Simulation summary

[DFT-PBEsol] PbIn₂ (Fm3̄m, No. 225) (remark: without LO-TO splitting): highest optical phonon frequency at Γ = 90 cm⁻¹
[DFT-PBEsol] TlAlAu₂Ti₂ (P4̄m2, No. 115): Debye temperature ΘD from the average sound velocity = 265.5 K